First-principles data

formula & symmetry & system & theory & remark & result & experimental value \\
\hline
rubidium cadmium chloride RbCdCl$_3$ & Pnma, no. 62 & Ag$_\text{Cd}$ center & r2SCAN+rVV10 with HSE06 band edges & - & emission width at 300 K (electron capture at charge 0) 0.56 eV & - \\
BaMn2Bi2 & I4/mmm & (001) surface, ending in half a plane of Ba over Bi & r2SCAN+rVV10 & - & tensile surface stress averaged over directions -0.4 N/m & - \\
Sr$_3$O(CO$_4$) & I4/mcm, no. 140 & H$_\text{i}$ center & DFT-HSE06 & - & transition level above valence band (+1/-1) 3.90 eV; transition level below conduction band (+1/-1) 2.69 eV & - \\
m-ZrO$_2$ & - & Ga$_\text{Zr}$-Ti$_\text{Zr}$ associate & DFT-r2SCAN & - & lowest energy found relative to the nearest pair (charge -1, 4.56 Å apart) 0.10 eV & - \\
CsRb2CdH5 & I4/mcm & In on Cd's site, in equilibrium with the phases into which the crystal would decompose & r2SCAN with HSE06 band edges & - & formation energy with Fermi level at valence band top (charge +1) -1.21 eV; formation energy with Fermi level at valence band top (charge 0) 1.54 eV; formation energy with Fermi level at valence band top (charge -1) 4.36 eV & - \\
diamond-cubic Ge & Fd$\bar{3}$m, no. 227 & Sn$_\text{Ge}$ center, in the growth that favours it most & r2SCAN with HSE06 band edges & - & formation energy with Fermi level in mid gap 0.33 eV & - \\
La3BiO7 & Cmcm & (001) surface, ending in La2O3 over 2 O, from the bulk band edges & DFT-HSE06 & - & electron affinity 2.10 eV & - \\
La3C3Cl2 & P21/c & (102) surface, ending in La over LaC2Cl & DFT-r2SCAN & - & tensile surface stress averaged over directions 1.2 N/m & - \\
HfNiCuIn & F-43m & (111) surface, ending in In over Ni & DFT-r2SCAN & - & work function 4.16 eV & - \\
ordered Ga$_{0.75}$Al$_{0.25}$N & P$\bar{4}$3m, no. 215 & N$_\text{i}$ center, in the growth that favours it most & r2SCAN with HSE06 band edges & - & formation energy with Fermi level at valence band top (charge +3) 3.26 eV; formation energy with Fermi level at valence band top (charge +2) 3.21 eV; formation energy with Fermi level at valence band top (charge +1) 3.72 eV; formation energy with Fermi level at valence band top (charge 0) 6.08 eV; formation energy with Fermi level at valence band top (charge -1) 8.77 eV & - \\
intermetallic Mn$_3$Pt(1 0 0) slab & P$\bar{4}$m2, no. 115 & terminated by MnPt over 2 Mn & DFT-r2SCAN & - & work function 4.08 eV & - \\
platinum arsenide PtAs$_2$ & Pa$\bar{3}$, no. 205 & Ge$_\text{As}$ center & r2SCAN with HSE06 band edges & - & transition level above valence band (0/-1) 0.00 eV; transition level below conduction band (0/-1) 0.60 eV & - \\
iridium fluoride IrF$_5$ & C2/c, no. 15 & (1 1 0) face, terminated by F over F and F, from the bulk band edges & r2SCAN+rVV10 & - & ionization energy 8.61 eV & - \\
Zr2TaC2 & C2/c & (010) surface, ending in Zr over ZrC2 & DFT-r2SCAN & - & outer atoms move out from slab middle (Zr) -0.23 Å & - \\
Si$_2$N$_2$O & Cmc2$_1$, no. 36 & F$_\text{O}$-H$_\text{i}$ associate & PBE0 & the host may rearrange around F_O–H_i(0) & binding energy (positive if they attract) (F_O(+1) + H_i(-1) → F_O–H_i(0)) 2.87 eV & - \\
hafnon (HfSiO$_4$) & - & N$_\text{O}$-Ti$_\text{Hf}$ associate & DFT-HSE06 & N_O–Ti_Hf(+5) may not be converged; the host may rearrange around N_O–Ti_Hf(+5); shallow levels aren't counted & highest stable charge 5 e & - \\
zinc-blende CdTe & - & Te$_\text{i}$ center & r2SCAN+rVV10 with HSE06 band edges & - & zero phonon line (electron capture at charge +1) 1.21 eV; relaxation energy (electron capture at charge +1) 0.17 eV; mean phonon energy (electron capture at charge +1) 15 meV; lower bound on the Huang Rhys factor (electron capture at charge +1) 11.5; classical barrier to nonradiative capture (electron capture at charge +1) 1.64 eV; emission peak if radiative (electron capture at charge +1) 1.05 eV & - \\
copper tantalum niobium selenide Cu$_6$TaNbSe$_8$ & F$\bar{4}$3m, no. 216 & W$_\text{Nb}$ center & r2SCAN with HSE06 band edges & further charges may be stable & unpaired electrons (charge +1) 0.00; unpaired electrons (charge 0) 1 & - \\
rock-salt LiH & - & Li$_\text{i}$ center & r2SCAN with HSE06 band edges & - & transition level above valence band (+1/0) 3.95 eV; transition level below conduction band (+1/0) 0.02 eV & - \\
orthorhombic TlI & - & - & r2SCAN+rVV10 & - & formation energy -0.72 eV/atom & formation enthalpy = -124 kJ/mol \\
bixbyite In$_2$O$_3$ & Ia$\bar{3}$, no. 206 & Mg$_\text{In}$-Sn$_\text{In}$ associate & DFT-HSE06 & - & binding energy (positive if they attract) (Mg_In(0) + Sn_In(+1) → Mg_In–Sn_In(+1)) 0.17 eV; binding energy (positive if they attract) (Mg_In(-1) + Sn_In(+1) → Mg_In–Sn_In(0)) 0.41 eV & - \\
scandium tungsten nitride ScWN$_3$ & P2$_1$/m, no. 11 & - & r2SCAN with HSE06 band edges & - & p type limit above valence band 1.16 eV; n type limit below conduction band -0.22 eV & - \\
2H-MoS2 & P63/mmc & Se on S's site next to a vacancy of Mo & DFT-r2SCAN & - & transition level above valence band (0/-1) 0.05 eV; transition level above valence band (-1/-2) 0.55 eV & - \\
CaAl2Te4 & P4/nbm & interstitial H & DFT-HSE06 & - & transition level above valence band (+1/-1) 1.26 eV; transition level below conduction band (+1/-1) 0.72 eV & - \\